Compound	Space group	System	Method	Result	lab value
monocalcium silicate	Imma	-	r2SCAN	static dielectric constant ε0 18.6	CaSiO3 (pseudo-wollastonite (α)): static permittivity 6.82 (ceramic, microwave frequency)
Sr2Ca2BiSbO	I4mm	mobile holes (h⁺)	HSE06 with spin–orbit coupling	Seebeck coefficient α for a doping density of 1e+18/cm³ at 300 K 383 μV/K; Seebeck coefficient α for a doping density of 1e+19/cm³ at 300 K 199 μV/K; Seebeck coefficient α for a doping density of 1e+20/cm³ at 300 K 68 μV/K	-
SnS	P212121	-	r2SCAN+rVV10	constant-volume specific heat (Cv, 298 K) 0.313 kJ/(kg K)	-
IrAsP	P21/c	mobile holes (h⁺)	HSE06 with spin–orbit coupling	Seebeck coefficient α for a doping density of 1e+18/cm³ at 600 K 564 μV/K; Seebeck coefficient α for a doping density of 1e+19/cm³ at 600 K 368 μV/K; Seebeck coefficient α for a doping density of 1e+20/cm³ at 600 K 191 μV/K; Seebeck coefficient α for a doping density of 1e+21/cm³ at 600 K 90 μV/K	-